First-principles data

At the RPBE level, a Si dangling bond (backed by one Ge, one O and one Si) near the interface of HfO2/SiO2 on Si0.5Ge0.5(001) strained to Si (0.4 Å into the Si0.5Ge0.5 from interface 4, the lower (001) face of Si0.5Ge0.5 against SiO2, total charge 0, reaction: Si-H + H′2 → Si-H′ + HH′) (remark: one path at one site in one model; the products have a lower arrangement; the same calculation in HSE06 missed its lab check) shows a ΔE of the final state (reference: passivated site alone at q = 0 and free H2) of 0.80 eV.
According to RPBE, an O(Al)2 dangling-bond defect near the a-Al2O3/ML-MoS2 interface (1.6 Å into the amorphous Al2O3 from interface 1, total charge 0, reaction: O-H + H′2 → O-H′ + HH′) (remark: one path at one site in one model; an end point may not be fully relaxed; not checked against measurements) has a ΔE of the final state (reference: passivated site alone at q = 0 and free H2) of 0.23 eV.